Simulation summary

PBEsol predicts that a random distribution of interstitial oxygen in TiSi [Pnma] (N_defects/N_sites = 3.1/100) has a r.m.s. atomic displacement √⟨u²⟩ relative to the lattice sites of 0.07 Å, a largest principal strain against the perfect crystal at equal volume (in any cell, uncertain by up to 2 points) of 0.8 %, an average interstitial–Si coordination number of 1.1 and an average interstitial–Ti coordination number of 3.

transition-state theory on optB88-vdW//r2SCAN+rVV10 predicts that Mo(C6H6)2 adsorbed on a full inhibitor layer of acetic acid (bound by AcOH + OH* → C2H3O2* + H2O; 3.4 per nm²) on non-crystalline SiO₂ with 4.1 surface OH groups per square nanometer (in-plane cell area 1.45 nm²) (remark: not checked against measurements; a structure isn't fully relaxed; one patch of a glass that a learned potential made; the slab has a lower form; with estimated vibrations) has an Arrhenius activation energy of molecular desorption at 250 °C of 0.79 eV, a log10 of the molecular desorption rate constant in s⁻¹ at 150 °C of 7.0, a log10 of the molecular desorption rate constant in s⁻¹ at 250 °C of 8.8 and a log10 of the molecular desorption rate constant in s⁻¹ at 350 °C of 10.0.

r2SCAN gives Cr substituting for Si (Cr(Si)) in 3C-SiC (in the q = +2 charge state) a Cr off-centering distance d_off of 0.00 Å.

a collision-limit estimate on ωB97M(2)//PBE0-D3(BJ) with Lindemann falloff gives the gas-phase reaction CH3OH → CH3 + OH (remark: not checked against measurements) a log10 of the upper limit to the rate constant in s⁻¹ at 300 °C in 100 Pa of N₂ of -20.3.

PBE0-D3(BJ)//ωB97X-D3(BJ) predicts that ion-pair dissociation of gaseous InI into In⁺ and I⁻ by electron impact (remark: not checked against measurements) has a 0 K thermochemical limit for the reaction of 6.10 eV.

LAK on r2SCAN geometries predicts that an O atom (neighbours Ga at 1.81 Å (which has 3 O), In at 2.07 Å (5 O), In at 2.16 Å (5 O); 2.71 Å from the defect) at an O vacancy (charge +1; the missing O was bonded to 1 In and 2 Ga; nearest metals Ga at 1.8 Å, In at 2.3 Å, Ga at 3.0 Å, Zn at 3.1 Å and Ga at 3.4 Å) in amorphous oxide with a metal composition of In:Ga:Zn = 1:1:2 (remark: a learned potential made the glass; it may ionize in a larger cell; this form is never the stable one in HSE06) has an integrated s spin density within the atom's PAW sphere of 0.011 electrons and an atomic p spin population (PAW sphere) of 0.062 electrons.

r2SCAN+rVV10 predicts that a free-standing (010) film of 6 cation layers cut from polar orthorhombic (Pca21) HfO2 (polar axis c, at +1.5% biaxial strain, bare) (remark: not checked against measurements; it may have no barrier to the lower form; only metastable; the k-mesh can miss a band edge) has a bulk-referenced electron affinity (average of the two surfaces) of 3.06 eV.

LC-ωPBE-D3(BJ)/SMD//B3LYP-D4 with no outer waters predicts that the aqueous conversion of [CaF(H2O)7]⁺ (dodecahedral, singlet) to [CaF(H2O)5]⁺ (octahedral, singlet) (balanced with H2O(l)) (remark: not checked against measurements) has a standard free energy change ΔG° at 25 °C of -14.2 kJ mol⁻¹.

r2SCAN predicts that a Zn atom (bonded to 4 O at 1.87 to 2.14 Å) in amorphous InGaZnO₄ quenched at 3 K/ps (quenched, defect-free, sample ID 4) (remark: such values missed their lab check; a learned potential made the glass) has a ⁶⁷Zn quadrupole coupling constant (C_Q) of -24.9 MHz and an EFG asymmetry parameter η of 0.47.

PBEsol ΔSCF on r2SCAN+rVV10 geometries gives a C atom (bonded to H, O and 2 C) of intact adsorbed AlMe2(OiPr) on clean Ir(111) (θ = 0.98 nm⁻²) (remark: not checked against measurements; partly dissociated, with a bond stretched by over 18%) a core-level C 1s binding-energy shift (relative to C bonded to H, O and 2 C in gaseous AlMe2(OiPr), after adding the adsorbate-free surface's work function) of -0.65 eV.

PBEsol on r2SCAN geometries predicts that Cu diffusion via vacancies in NbN [P-6m2] (substitutional on the N site, paired with V_N) (remark: not checked against measurements; activation energies built on it missed their lab check) has an Em in the (001) plane of 2.55 eV, an upper bound on the 3D migration barrier of 5.21 eV and an energy of the highest solute–vacancy exchange transition state above the lowest-energy solute–vacancy pair of 0.68 eV.

ωB97M-V/C-PCM//B3LYP-D4 gives HF-induced Si–Si bond scission in the silicon model cluster Si(SiH₃)(OH)F–SiH₃ in the aqueous phase (3 additional explicit water molecules, 1 M etchant, associative mechanism) (remark: this method missed its lab check; the change with temperature is unreliable) a log10(k_Eyring/s⁻¹) per bond at 80 °C with 1 mol/L etchant of -1.7.

PBE0-D3(BJ)//ωB97X-D3(BJ) gives the gas-phase dissociative electron attachment e⁻ + Te(OMe)2 → Te(OMe)⁻ + OCH3 (remark: not checked against measurements) a 0 K thermochemical limit for the reaction of 0.36 eV.

HSE06-D3(BJ)//r2SCAN+rVV10 predicts that the reaction GeCl2(g) + Cl* → GeCl3* (insertion in a surface bond) at a surface Si atom on chlorine-terminated Si(001)-2×1 surface (A_cell = 2.36 nm²) (remark: not checked against measurements) has a forward barrier from the adsorbed state of 0.90 eV, a relative energy of the TS (separated reactants = 0) of 0.46 eV, a backward energy barrier of 0.94 eV and an overall activation energy (maximum energy increase from any state to any later state) of 0.90 eV.

r2SCAN+rVV10//rev-vdW-DF2 gives the reaction Rh(hfac)* + O* → Rh(CF3C(O)CC(CF3)O)* + OH* on Rh(211) (hfac: hexafluoroacetylacetonate) (remark: the same calculation in rev-vdW-DF2 missed its lab check; the slab's lower magnetic state isn't used) an Ea relative to separately adsorbed reactants of 2.08 eV.

LDA gives tetragonal (P42/nmc) ZrO2 with uncompensated vacancies on 1.56% of the O sites (stress-free, Zr32O63 cell) (remark: not checked against measurements) a pseudocubic short-axis length of 5.029 Å, a middle pseudocubic lattice parameter of 5.029 Å and a longest pseudocubic lattice constant of 5.108 Å.

RPBE//r2SCAN+rVV10 predicts that the reaction butanal → C4H7O* + H* (by C-H scission) on clean Mo(110) (in-plane cell area 1.12 nm²) (remark: not checked against measurements) has a reaction energy to the adsorbed products, relative to the separated reactants of -1.08 eV.

ωB97M-V//r2SCAN+rVV10 predicts that the reaction Hf(OtBu)4 → Hf(OtBu)3* + OtBu* (Hf(OtBu)4 = tetrakis(tert-butoxo)hafnium) on non-crystalline TiO₂ with 4.1 surface OH groups per square nanometer (in-plane cell area 1.46 nm²) (remark: not checked against measurements; one patch of a glass that a learned potential made; the product is barely a minimum) has a reaction energy to the adsorbed products, relative to the separated reactants of -2.14 eV.

HSE06 on r2SCAN+rVV10 geometries predicts that Ca and Ge co-doped wurtzite GaN (8.33% and 8.33% of cation sites, respectively) (stress-free, one Ga₄₀Ca₄Ge₄N₄₈ SQS, homogeneous ferroelectric reversal along the path through the layered-hexagonal nonpolar reference) has a computed E_gap (at the transition state) of 2.34 eV.

r2SCAN+rVV10 on rescaled rev-vdW-DF2 geometries predicts that outward diffusion of O at the ferromagnetic Co(0001) surface (O areal density 2.1 nm⁻², from the energetically preferred site 2.15–4.3 Å below the surface to that in the top 2.15 Å) has an overall ΔE‡ (no ZPE correction) of 1.80 eV.

ωB97M-V/SMD//B3LYP-D4 predicts that the aqueous Ga(OH)₂(H₂O)-PH₂ + OH⁻ reaction (Ga–P cleavage, GaP cluster model) (hydrolysis in 1 M etchant with 6 extra explicit solvent waters) (remark: this method missed its lab check; the metal has fewer neighbors than in many solids, so may react far more easily than its film; the metal may hold too few waters; ωB97M-V's barriers on metals are below measured ones) has an activation free energy at 25 °C (largest rise from the reactants or any earlier minimum) of 83.7 kJ mol⁻¹ and a log10(k_Eyring/s⁻¹) per bond at 25 °C with 1 mol/L etchant of -1.9.

PBEsol ΔSCF on r2SCAN+rVV10 geometries predicts that a C atom (in C10H9Ru; bonded to H, 2 C and Ru; one of 7 alike) of the adsorbed product of the step RuCp2 → C10H9Ru* + H* (RuCp2 dissociates at a C-H bond of a ring) on bare Ru(0001) (coverage 0.99 per nm²) (remark: its lab check passed, but had no case like this; the product may have lower forms; the hole is probably overscreened in this small cell; a charge-transfer final state, so the main line may lie higher) has a C 1s core-level binding energy (CLBE, Fermi-level reference, aligned to one measured peak) of 284.92 eV.

rev-vdW-DF2 predicts that the reaction AlH(Me-amd)* → Al(Me-amd)* + H* on Al/Co-terminated CoAl(110) (Me-amd: N,N'-dimethylacetamidinate) has an Al–H distance in the transition state, breaking bond of 2.35 Å, an abs(ν_imag) at the TS, rigid slab of 416 cm^-1 and a net charge on the adsorbate at the saddle point (Bader partitioning) of 0.75 e.

rev-vdW-DF2//r2SCAN+rVV10 gives the reaction O-H* + MoO2Cl2 → O-MoO2Cl* + HCl at a full inhibitor layer of CF3C2H4SH (bound by CF3C2H4SH + OH* → C3H4SF3* + H2O; 2.7 per nm²) on non-crystalline Al₂O₃ with 7.2 surface OH groups per square nanometer (in-plane cell area 1.11 nm²) (remark: not checked against measurements; one patch of a glass that a learned potential made; the slab has a lower form) a reaction energy to the adsorbed products, relative to the separated reactants of 0.05 eV.